DFT results

Q: What does r²SCAN+D3(BJ) give for a nanosheet of bismuth selenobromide in P3m1, #156 (1L nanosheet)?
A: The hole mass (harmonic mean over directions) is 0.929 m_e.

Q: What does TASK give for SrYLuF8 in C2 (remark: doubtful)?
A: The hole mass (harmonic mean over directions) is 4.916 m_e.

Task: estimate the hybrid DFT (HSE06) result for Ba3As2O2Se6 in P-3m1, #164 (remark: doubtful).
Answer: hole mass (harmonic mean over directions) 0.688 m_e

Q: What does vdW-DF give for the strontium bismuth oxide SrBi2O6 in P-31m, #162?
A: The hole mass (harmonic mean over directions) is 3.734 m_e.

Task: estimate the mBEEF result for a nanosheet of HgGaTeI in P3m1, #156 (2-layer).
Answer: hole mass (harmonic mean over directions) 3.461 m_e

Q: What does BLYP+D3 give for Li2ZnGeS4 in Fmm2, #42 (remark: doubtful)?
A: The hole mass (harmonic mean over directions) is 1.386 m_e.

Task: estimate the DFT (PBEsol) result for Ba2MgSeO6 in Fm-3m, #225 (remark: doubtful).
Answer: hole mass (harmonic mean over directions) 1.322 m_e

Q: What does PBEsol+D3 give for ordered Bi2S2.5Se0.5 in C2/m, #12?
A: The hole mass (harmonic mean over directions) is 0.861 m_e.